First-principles data

formula; symmetry; system; experiment; functional; remark; result
Ga3PAs2; #6; neutral native phosphorus interstitial, 24-atom supercell, referenced to the pure elements; -; vdW-DF-cx; doubtful: it includes the strain energy of another functional's geometry; ΔEf 3.5 eV
ordered Si0.5Ge0.5C; #31; -; -; GFN1-xTB (tight binding); -; "harmonic mean of the directional hole effective masses 0.818 m0; Voigt–Reuss–Hill shear modulus 99.52 GPa; VRH-averaged elastic modulus E 250.9 GPa; formation energy referenced to the P42/mnm phases of SiC and GeC -72.15 meV/atom; Poisson's ratio from the Hill-averaged bulk and shear moduli 0.261; Vickers hardness predicted by an empirical model 15.03 GPa"
NiIrCr; #11; -; -; PET-OMat-S (machine-learned potential); -; ΔEf -0.1 eV atom⁻¹
In2AsSb; Pmc21; -; -; DFT (r2SCAN); -; bulk modulus K 50 GPa
AlNi6Te2; #8; neutral native aluminum interstitial, 36-atom simulation cell; -; DFT (r2SCAN); -; largest displacement magnitude among host-lattice atoms 2.351 Å
Sn5La8P; #82; neutral lanthanum vacancy (9-fold site), 28-atom simulation cell; -; DFT (r2SCAN); -; "mean outward NN displacement Δr around the defect -0.024 Å; largest displacement magnitude among host-lattice atoms 0.478 Å"
K3BP2; C2/c; (110) surface, 6.2 Å film; -; DFT (LDA); -; EA 1.9 eV
alpha-V2O5; Pmmn; P substituting for O (2-fold site), 5% P; undoped V2O5 (Pmmn): band gap = 2.4 eV; DD-PBE0; -; "calculated largest spacing between adjacent energy levels near the Fermi level 0.866 eV; calculated energy separation between the highest filled and lowest empty states 0.000 eV; net magnetic moment of the simulation cell (spin only) 3 Bohr magnetons; maximum site-projected spin moment 0.714 Bohr magnetons"